{"compound": "BaSr3F8", "space_group": "Pm-3m", "method": "PBE", "hole mass (harmonic mean over directions) [m_e]": 2.785}
{"compound": "Y3InGa2N6", "space_group": "Cm", "method": "PBEsol", "hole mass (harmonic mean over directions) [m_e]": 0.626}
{"compound": "3R-MoS2", "space_group": "R3m", "system": "two-dimensional crystal, 4-layer-thick film", "method": "LDA", "hole mass (harmonic mean over directions) [m_e]": 0.695}
{"compound": "ordered Al0.8In0.2P0.6Sb0.4", "space_group": "Cm", "method": "r2SCAN", "remark": "doubtful", "hole mass (harmonic mean over directions) [m_e]": 0.344}